a collision-limit estimate on ωB97M-V//PBE0-D3(BJ) with Lindemann falloff gives the gas-phase reaction Pt(CH3)2(cod) → Pt(CH3)(cod) + CH3 (cod: 1,5-cyclooctadiene) (remark: not checked against measurements) a log10 of an upper bound on the rate constant in s⁻¹ (300 °C, in 100 Pa of N2) of -7.9.

a collision-limit estimate on ωB97M(2)//PBE0-D3(BJ) with Lindemann falloff gives the gas-phase reaction WBr3 → WBr2 + Br (remark: not checked against measurements; a ground state's spin is unsure) a log10 of an upper bound on the rate constant in s⁻¹ (300 °C, in 100 Pa of N2) of -19.7.

a collision-limit estimate on ωB97M-V//PBE0-D3(BJ) with Lindemann falloff gives the gas-phase reaction Al(C2H5)2(dmap) → Al(CH3NCH2CH(CH3)O)(C2H5)2 + CH3 (dmap: 1-dimethylamino-2-propoxide) (remark: not checked against measurements) a log10 of an upper bound on the rate constant in s⁻¹ (300 °C, in 100 Pa of N2) of -9.9.

a collision-limit estimate on ωB97M-V//PBE0-D3(BJ) with Lindemann falloff gives the gas-phase reaction AlH2(N(CH3)2) → AlH2 + N(CH3)2 (remark: not checked against measurements) a log10 of an upper bound on the rate constant in s⁻¹ (300 °C, in 100 Pa of N2) of -17.7.